r2SCAN run on CaMgIn [P-62m], (10-10) surface, 13.8 Å film (remark: doubtful) finished: density of states within about 0.2 eV of the Fermi level = 0.557 states/eV per atom
r2SCAN run on Hf2Se3(110) surface [P21/m], film 12.7 angstroms in thickness finished: density of states within about 0.2 eV of the Fermi level = 0.356 states/eV per atom
HSE06 run on ZnNiBe6(11-20) surface [R-3m], film 9.2 angstroms in thickness finished: density of states within about 0.2 eV of the Fermi level = 0.223 states/eV per atom
PBEsol run on Sr2CaMg3 [P4/mmm] finished: density of states within about 0.2 eV of the Fermi level = 0.869 states/eV per atom
r²SCAN+SOC run on Zn2Cu4Y(101) surface [I4/mmm], film 3.9 angstroms in thickness finished: density of states within about 0.2 eV of the Fermi level = 0.550 states/eV per atom
PBEsol run on V2AlC [R3m], (11-20) surface, 8.6 Å film finished: density of states within about 0.2 eV of the Fermi level = 0.781 states/eV per atom
mBEEF run on Al4AgLaGe2 [R-3m] finished: density of states within about 0.2 eV of the Fermi level = 0.221 states/eV per atom
HSE06+D3(BJ) run on Sn2TaS2Se4 [C2/m], nanosheet, 2L finished: density of states within about 0.2 eV of the Fermi level = 0.105 states/eV per atom
vdW-DF-cx+SOC run on Mn3Sb2(10-11) surface [R-3m], film 4.5 angstroms in thickness (remark: doubtful) finished: density of states within about 0.2 eV of the Fermi level = 0.799 states/eV per atom, largest spin moment on one atom = 3.036 μB, largest orbital moment on one atom, in size = 0.041 μB
HSE06 run on V4WRu, (110) film, about 8 Å thick finished: density of states within about 0.2 eV of the Fermi level = 0.662 states/eV per atom
r2SCAN run on Al12Re(001) surface [Im-3], film 7.5 angstroms in thickness (remark: doubtful) finished: density of states within about 0.2 eV of the Fermi level = 0.284 states/eV per atom
LDA run on NiPt4Fe4(100) surface [I4/mmm], film 8.1 angstroms in thickness finished: density of states within about 0.2 eV of the Fermi level = 1.098 states/eV per atom, spin polarisation near the Fermi level = -54.26 %, largest spin moment on one atom = 3.009 μB
vdW-DF2 run on Ir2B3 [P63/mmc], (10-10) surface, 10.7 Å film finished: density of states within about 0.2 eV of the Fermi level = 0.259 states/eV per atom
BEEF-vdW run on Cu2Ni3Co(11-20) surface [P3m1], film 7.4 angstroms in thickness finished: density of states within about 0.2 eV of the Fermi level = 1.051 states/eV per atom, spin polarisation near the Fermi level = -64.94 %, largest spin moment on one atom = 1.906 μB
vdW-DF-cx+U+SOC run on Ni2TmP2 [I4/mmm] finished: density of states within about 0.2 eV of the Fermi level = 0.833 states/eV per atom, largest spin moment on one atom = 1.175 μB, largest orbital moment on one atom, in size = 2.074 μB
SCAN+rVV10 run on MoNbSi(001) surface [Pnma], film 8.0 angstroms in thickness finished: density of states within about 0.2 eV of the Fermi level = 0.702 states/eV per atom
PBEsol run on SnCuPdCo [P3m1] finished: density of states within about 0.2 eV of the Fermi level = 0.787 states/eV per atom, mean Fermi velocity = 1.461 10⁵ m/s, elastic constant C11 = 140.1 GPa, elastic constant C12 = 134.6 GPa, elastic constant C13 = 99.78 GPa, elastic constant C33 = 188.9 GPa
LDA run on NiScMg [Cmcm] finished: density of states within about 0.2 eV of the Fermi level = 0.679 states/eV per atom
LDA run on MnFe2 [Fmmm], (001) surface, 11.9 Å film finished: density of states within about 0.2 eV of the Fermi level = 1.308 states/eV per atom, spin polarisation near the Fermi level = 32.01 %, largest spin moment on one atom = 2.211 μB
PBEsol run on SnVNbTi(110) surface [F-43m], film 6.8 angstroms in thickness finished: density of states within about 0.2 eV of the Fermi level = 1.071 states/eV per atom, spin polarisation near the Fermi level = 4.16 %, largest spin moment on one atom = 1.261 μB
r²SCAN+SOC run on Al2PtCa [R3m] finished: density of states within about 0.2 eV of the Fermi level = 0.386 states/eV per atom, mean Fermi velocity = 7.034 10⁵ m/s
r2SCAN run on CrTiC(11-20) surface [R3m], film 7.4 angstroms in thickness finished: density of states within about 0.2 eV of the Fermi level = 0.672 states/eV per atom
PBEsol run on NbTa3C(110) surface [C2/m], film 12.5 angstroms in thickness finished: density of states within about 0.2 eV of the Fermi level = 0.763 states/eV per atom
LDA run on CdLi2Ge [Fm-3m] finished: density of states within about 0.2 eV of the Fermi level = 0.334 states/eV per atom, mean Fermi velocity = 8.823 10⁵ m/s
PBEsol+SOC run on ThC, (001) film, about 8 Å thick, with Zr for the outermost Th finished: density of states within about 0.2 eV of the Fermi level = 0.666 states/eV per atom
PBEsol run on Au5Sc(10-10) surface [P-62m], film 17.3 angstroms in thickness finished: density of states within about 0.2 eV of the Fermi level = 0.516 states/eV per atom
PBEsol run on ZnAu2Y3(110) surface [P4/mmm], film 10.1 angstroms in thickness finished: density of states within about 0.2 eV of the Fermi level = 0.763 states/eV per atom
PBEsol run on NiB4(11-20) surface [R-3m], film 10.1 angstroms in thickness finished: density of states within about 0.2 eV of the Fermi level = 0.231 states/eV per atom
PBEsol run on Cu2PdHf2 [P4/mbm] finished: density of states within about 0.2 eV of the Fermi level = 0.771 states/eV per atom, shear modulus (Hill average) = 60.56 GPa, Young's modulus (Hill average) = 161.5 GPa, elastic constant C11 = 229.0 GPa, elastic constant C12 = 133.4 GPa, elastic constant C13 = 128.1 GPa
r2SCAN run on Cu6Ag(11-20) surface [R-3], film 3.4 angstroms in thickness finished: density of states within about 0.2 eV of the Fermi level = 0.291 states/eV per atom
PBEsol run on Sc2Y2Ge2N(100) surface [I4/mmm], film 6.4 angstroms in thickness finished: density of states within about 0.2 eV of the Fermi level = 0.822 states/eV per atom
vdW-DF-C09 run on Al2SrH2 [P-3m1] finished: density of states within about 0.2 eV of the Fermi level = 0.056 states/eV per atom